We ran r2SCAN meta-GGA on orthorhombic TiLa₂O₅ and found that its ΔH_f is -3.68 eV per atom.
We ran r2SCAN meta-GGA on Si₄CN₄ in Pna2₁ (NM calculation) and found that its ΔH_f is -1.01 eV per atom.
We ran r2SCAN meta-GGA on Pd₃Ni₂ in P4/mmm and found that its ΔH_f is 0.01 eV per atom.
We ran r2SCAN+U on NbScNi₂O₆ in P1̄ and found that its ΔH_f is -2.54 eV per atom.